Computed values

Q: What does r2SCAN give for Al2Pd5Pt5 (C2/m, monoclinic)?
A: The stiffness matrix element C11 is 267 GPa, the stiffness matrix element C12 is 185 GPa, the stiffness matrix element C13 is 181 GPa, the stiffness matrix element C22 is 268 GPa, the stiffness matrix element C23 is 192 GPa and the stiffness matrix element C33 is 265 GPa.

Q: What does r2SCAN give for CsH3O6P2 (P-1, triclinic)?
A: The stiffness matrix element C24 is -1.8 GPa, the stiffness matrix element C25 is -0.2 GPa, the stiffness matrix element C26 is -1.2 GPa, the stiffness matrix element C34 is 0.6 GPa, the stiffness matrix element C35 is -2.0 GPa and the stiffness matrix element C36 is 0.2 GPa.

Task: estimate the r2SCAN result for Cr3CoIr4 (I4/mmm).
Answer: stiffness matrix element C11 406 GPa, stiffness matrix element C12 163 GPa, stiffness matrix element C13 179 GPa, stiffness matrix element C33 373 GPa, stiffness matrix element C44 209 GPa and stiffness matrix element C66 222 GPa

Q: What does r2SCAN give for F3La (Pmmn, orthorhombic)?
A: The stiffness matrix element C44 is 61.8 GPa, the stiffness matrix element C55 is 22.5 GPa and the stiffness matrix element C66 is 66.8 GPa.

Task: estimate the r2SCAN result for Al3Pd5 (Pbam, orthorhombic).
Answer: stiffness matrix element C44 61.2 GPa, stiffness matrix element C55 62.5 GPa and stiffness matrix element C66 31.3 GPa

Task: estimate the r2SCAN+rVV10 result for C14H22O8P2S2 (P-1, triclinic).
Answer: stiffness matrix element C44 6.4 GPa, stiffness matrix element C55 6.7 GPa, stiffness matrix element C66 10.6 GPa, stiffness matrix element C14 -0.5 GPa, stiffness matrix element C15 -0.9 GPa and stiffness matrix element C16 -1.7 GPa

Task: estimate the r2SCAN+rVV10 result for As2S3 (C2/m, monoclinic).
Answer: stiffness matrix element C44 37.5 GPa, stiffness matrix element C55 16.2 GPa, stiffness matrix element C66 13.7 GPa, stiffness matrix element C15 1.6 GPa, stiffness matrix element C25 2.1 GPa and stiffness matrix element C35 -6.5 GPa

Q: What does r2SCAN give for Hf6In2S (Fm-3m)?
A: The stiffness matrix element C11 is 172 GPa, the stiffness matrix element C12 is 85.2 GPa and the stiffness matrix element C44 is 59.1 GPa.

Q: What does r2SCAN give for ZnAuO2 (R-3m)?
A: The stiffness matrix element C11 is 162 GPa, the stiffness matrix element C12 is 113 GPa, the stiffness matrix element C13 is 111 GPa, the stiffness matrix element C33 is 501 GPa, the stiffness matrix element C44 is 31.9 GPa and the stiffness matrix element C14 is 2.1 GPa.

Q: What does r2SCAN give for AgCu2Sc4Zn (R-3m, rhombohedral)?
A: The stiffness matrix element C11 is 153 GPa, the stiffness matrix element C12 is 63.2 GPa, the stiffness matrix element C13 is 54.7 GPa, the stiffness matrix element C33 is 159 GPa, the stiffness matrix element C44 is 37.2 GPa and the stiffness matrix element C14 is -13.3 GPa.

Q: What does r2SCAN+rVV10 give for C14H15ClO2S (P-1, triclinic)?
A: The stiffness matrix element C45 is -0.3 GPa, the stiffness matrix element C46 is -1.0 GPa and the stiffness matrix element C56 is 0.8 GPa.

Q: What does r2SCAN give for Au2Ca3Ga4 (C2/m, monoclinic)?
A: The stiffness matrix element C46 is -5.4 GPa.

Q: What does r2SCAN give for scheelite-type AsNdO4?
A: The stiffness matrix element C11 is 241 GPa, the stiffness matrix element C12 is 125 GPa, the stiffness matrix element C13 is 102 GPa, the stiffness matrix element C33 is 211 GPa, the stiffness matrix element C44 is 65.9 GPa and the stiffness matrix element C66 is 83.1 GPa.

Task: estimate the r2SCAN result for Cu3GeZn (R-3m, rhombohedral).
Answer: stiffness matrix element C11 185 GPa, stiffness matrix element C12 96.9 GPa, stiffness matrix element C13 56.0 GPa, stiffness matrix element C33 203 GPa, stiffness matrix element C44 47.4 GPa and stiffness matrix element C14 -9.1 GPa

Q: What does r2SCAN give for In2ScY6 (C2/m, monoclinic)?
A: The stiffness matrix element C11 is 79.5 GPa, the stiffness matrix element C12 is 33.5 GPa, the stiffness matrix element C13 is 32.3 GPa, the stiffness matrix element C22 is 85.0 GPa, the stiffness matrix element C23 is 37.3 GPa and the stiffness matrix element C33 is 82.1 GPa.

Q: What does r2SCAN+rVV10 give for RbRe3Br10 (C2/m)?
A: The stiffness matrix element C46 is 3.2 GPa.

Task: estimate the r2SCAN result for IrO4Sr (Cmc2_1, orthorhombic).
Answer: stiffness matrix element C11 338 GPa, stiffness matrix element C12 73.0 GPa, stiffness matrix element C13 99.1 GPa, stiffness matrix element C22 123 GPa, stiffness matrix element C23 61.5 GPa and stiffness matrix element C33 182 GPa

Task: estimate the r2SCAN+rVV10 result for C14H12ClCoN11 (P2_1, monoclinic).
Answer: stiffness matrix element C11 50.7 GPa, stiffness matrix element C12 8.1 GPa, stiffness matrix element C13 17.2 GPa, stiffness matrix element C22 18.5 GPa, stiffness matrix element C23 10.8 GPa and stiffness matrix element C33 22.9 GPa

Q: What does r2SCAN give for CoGe2Sm (Cmcm, orthorhombic)?
A: The stiffness matrix element C11 is 177 GPa, the stiffness matrix element C12 is 77.2 GPa, the stiffness matrix element C13 is 60.0 GPa, the stiffness matrix element C22 is 199 GPa, the stiffness matrix element C23 is 93.2 GPa and the stiffness matrix element C33 is 192 GPa.

Q: What does r2SCAN give for Pd4Sc5Sn (P4/mmm, tetragonal)?
A: The stiffness matrix element C11 is 149 GPa, the stiffness matrix element C12 is 81.7 GPa, the stiffness matrix element C13 is 88.1 GPa, the stiffness matrix element C33 is 148 GPa, the stiffness matrix element C44 is 37.5 GPa and the stiffness matrix element C66 is 37.1 GPa.

Task: estimate the r2SCAN result for IrO6SrY2 (P2_1/c, monoclinic).
Answer: stiffness matrix element C11 228 GPa, stiffness matrix element C12 113 GPa, stiffness matrix element C13 79.9 GPa, stiffness matrix element C22 283 GPa, stiffness matrix element C23 75.5 GPa and stiffness matrix element C33 130 GPa

Task: estimate the r2SCAN result for KFe2S3 (Cmcm).
Answer: stiffness matrix element C11 35.8 GPa, stiffness matrix element C12 12.1 GPa, stiffness matrix element C13 10.5 GPa, stiffness matrix element C22 24.8 GPa, stiffness matrix element C23 8.1 GPa and stiffness matrix element C33 80.1 GPa

Task: estimate the r2SCAN result for Na2InF5 (Cmcm).
Answer: stiffness matrix element C44 17.4 GPa, stiffness matrix element C55 15.4 GPa and stiffness matrix element C66 3.7 GPa

Q: What does r2SCAN+rVV10 give for BrCY (C2/m, monoclinic)?
A: The stiffness matrix element C11 is 86.9 GPa, the stiffness matrix element C12 is 18.2 GPa, the stiffness matrix element C13 is 16.6 GPa, the stiffness matrix element C22 is 115 GPa, the stiffness matrix element C23 is 14.0 GPa and the stiffness matrix element C33 is 39.5 GPa.

Q: What does r2SCAN+U give for Cr2V4O13 (P21/c)?
A: The stiffness matrix element C11 is 92.4 GPa, the stiffness matrix element C12 is 38.6 GPa, the stiffness matrix element C13 is 15.9 GPa, the stiffness matrix element C22 is 119 GPa, the stiffness matrix element C23 is 38.8 GPa and the stiffness matrix element C33 is 118 GPa.

Q: What does r2SCAN+rVV10 give for BiCdSb (P1, triclinic)?
A: The stiffness matrix element C11 is 74.9 GPa, the stiffness matrix element C12 is 22.1 GPa, the stiffness matrix element C13 is 42.4 GPa, the stiffness matrix element C22 is 72.7 GPa, the stiffness matrix element C23 is 23.0 GPa and the stiffness matrix element C33 is 76.5 GPa.

Q: What does r2SCAN give for NdRhSi2 (Cmcm, orthorhombic)?
A: The stiffness matrix element C44 is 55.0 GPa, the stiffness matrix element C55 is 37.1 GPa and the stiffness matrix element C66 is 57.8 GPa.

Task: estimate the r2SCAN result for AgAl3As2Se2 (P-4m2).
Answer: stiffness matrix element C11 118 GPa, stiffness matrix element C12 28.4 GPa, stiffness matrix element C13 51.8 GPa, stiffness matrix element C33 95.3 GPa, stiffness matrix element C44 28.2 GPa and stiffness matrix element C66 19.0 GPa

Q: What does r2SCAN give for Cu2PdY8 (C2/m, monoclinic)?
A: The stiffness matrix element C44 is 31.3 GPa, the stiffness matrix element C55 is 8.4 GPa, the stiffness matrix element C66 is 34.2 GPa, the stiffness matrix element C15 is 0.9 GPa, the stiffness matrix element C25 is -1.3 GPa and the stiffness matrix element C35 is -8.2 GPa.

Q: What does r2SCAN give for SrRh4B4 (P42/n)?
A: The stiffness matrix element C16 is 12.9 GPa.

Q: What does r2SCAN give for F6MgSn (Fm-3m, cubic)?
A: The stiffness matrix element C11 is 202 GPa, the stiffness matrix element C12 is 22.3 GPa and the stiffness matrix element C44 is 22.7 GPa.

Task: estimate the r2SCAN+rVV10 result for Au4Bi10Pd (R-3m, rhombohedral).
Answer: stiffness matrix element C11 90.5 GPa, stiffness matrix element C12 68.8 GPa, stiffness matrix element C13 73.9 GPa, stiffness matrix element C33 88.6 GPa, stiffness matrix element C44 16.4 GPa and stiffness matrix element C14 9.6 GPa